Formula, Case, Theory, Remark, Isotropic hf interaction constant a of ⁶⁹Ga [MHz], ⁶⁹Ga anisotropic hyperfine parameter b (A∥ = a + 2b) [MHz]
wurtzite gallium nitride, "boron-manganese pair (B_Ga–Mn_Ga), charge +1, spin 3/2, about C1 symmetry, nucleus: Ga with 4 N at 1.93 to 2.00 Å, 3.25 Å from the atom with the most spin", PBEsol on HSE06 geometries, the isotropic part lacks core polarization, 29.7, 1.97